Simulation summary

Hf18.9Zr10.8Lu4.5Si3O44.6N18.2 glass by r2SCAN+rVV10 (remark: a learned potential made the glass) -> mass density 7.968 g cm⁻³, Young's modulus 139 GPa, average cation CN 5.96, average bond length 2.124 Å, energy of formation ΔE_f -3.02 eV/atom
Zn-Sn-Ga-O glass (cation ratio Zn:Sn:Ga = 75:18:7) by r2SCAN+rVV10 (remark: a learned potential made the glass) -> mass density 5.867 g cm⁻³, Young's modulus 106 GPa, average cation CN 4.63, average bond length 2.011 Å, energy of formation ΔE_f -1.64 eV/atom
amorphous Si58Ta31Sc11 oxide by a learned potential -> mass density 3.856 g cm⁻³, total atomic number density 64.91 atoms/nm³, average cation coordination 4.527
Zn-In-Sn-Ga-O glass (cation ratio Zn:In:Sn:Ga = 46:26:15:13) by r2SCAN+rVV10 (remark: a learned potential made the glass) -> mass density 6.237 g cm⁻³, Young's modulus 113 GPa, average cation CN 4.97, average bond length 2.051 Å, energy of formation ΔE_f -1.72 eV/atom
Hf22.1Zr8.3Mg5.8O58N5.7 glass by r2SCAN+rVV10 (remark: a learned potential made the glass) -> mass density 7.797 g cm⁻³, Young's modulus 151 GPa, average cation CN 6.00, average bond length 2.105 Å, energy of formation ΔE_f -3.42 eV/atom
Hf13.2Zr10.9Al7.5Si6O43.6N18.7 glass by r2SCAN+rVV10 (remark: a learned potential made the glass) -> mass density 6.293 g cm⁻³, Young's modulus 144 GPa, average cation CN 5.39, average bond length 2.032 Å, energy of formation ΔE_f -2.85 eV/atom
amorphous Ge48Sb9Si5Se38 by r2SCAN+rVV10 (remark: a learned potential made the glass) -> mass density 4.906 g cm⁻³, Young's modulus 42.4 GPa, mean coordination number 3.18, average bond length 2.492 Å, energy of formation ΔE_f -0.0629 eV/atom
gallium-arsenic-tellurium-sulfur glass (6 at.% Ga, 24 at.% As, 46.2 at.% Te and 23.8 at.% S) by a learned potential -> mass density 4.799 g cm⁻³, total atomic number density 32.56 atoms/nm³, mean coordination number 2.512